Simulation summary

Task: estimate the MACE-MPA-0 (machine-learned potential) result for ZrCrN2 in R-3m.
Answer: bulk modulus K 222 GPa

Task: estimate the DFT (PBE) result for Zr2PbCaO6 in #25 (remark: doubtful).
Answer: CBM effective mass 0.91 m₀

Q: What does DFT (PBE) give for tetragonal tungstia in #130?
A: The calculated E_g^dir is 0.924 eV.
In experiments on WO3 (P21/c), the smallest direct gap is 3.5 eV (direct optical gap, photoelectrochemical).

Task: estimate the SCAN result for cadmium(II) telluride (uniaxial strain ∥ [001]: -1%).
Answer: calculated E_g^dir 0.988 eV
When unstrained CdTe (F-43m) is measured, the band gap is 1.44 eV (298 K).

Task: estimate the PET-MAD-S 1.6 (machine-learned potential) result for AlNb2C MAX phase in #194 (at a pressure of 6 GPa).
Answer: wavenumber of the lowest-lying optical phonon at the Brillouin zone centre (negative if imaginary) 90.50 cm⁻¹

Q: What does DFT (PBEsol) give for Na2CoNiO4 in P-3m1?
A: The total magnetic moment per atom is 0.13 μB/atom.

Task: estimate the DFT (PBE) result for Hf5SnN8 in #166 (-3% (0001) biaxial strain).
Answer: lattice constant a 6.261 Å, cell parameter along the c axis 15.98 Å, volumetric mass density 10.31 g/cm3, avg. NN distance r_NN 2.090 Å, d_min(Hf–first shell) 2.051 Å and d_max from Hf to its first coordination shell 2.180 Å

Task: estimate the DFT (PBEsol) result for AlCo in Pm-3m (on the lattice of SiCo).
Answer: avg. NN distance r_NN 2.384 Å and ⟨d_NN⟩ (Al site, 8-fold coordination) 2.384 Å